DFT results

Crystal, Symmetry, System, Method, Remark, Calculated smallest direct gap [eV]
NaIn₂I₃, No. 71, "biaxially strained by -4.5% in the (010) plane, cell otherwise fixed", DFT-r2SCAN, -, 1.924
Sr₂BiSbO₆, No. 148, -, mBJ, -, 3.768
PdF4, Fdd2, +2.4% biaxial strain in the (001) plane, HISS, -, 3.937
ordered Ga₀.₂Al₀.₈P, No. 82, +1% isotropic strain within the (110) plane, DFT-PBEsol, -, 1.830
InAlPBi, No. 115, -, M06-SX, "doubtful: the k-mesh, or the interpolation on it, may be too coarse", 0.189
Mg2BeHgZn2Te6, C2, +6.75% shear strain between [100] and [010], DD-r2SCANH, -, 2.122
In₇P₂As₃Sb₂, No. 160, uniaxially strained by -0.75% along [1-100], PBE0+SOC, -, 0.328
Ba₂SbNbO₆, No. 12, -, SCAN+rVV10, -, 1.478
YScIn2N4, I4/mmm, -, DFT (LDA), -, 0.355
CdTiSO₆, No. 149, -, DFT-HSE06, -, 4.096
Li₆AsBi, No. 187, -, TASK, -, 2.455
NaSc₂BiO₆, No. 146, -, DFT-r2SCAN, -, 2.339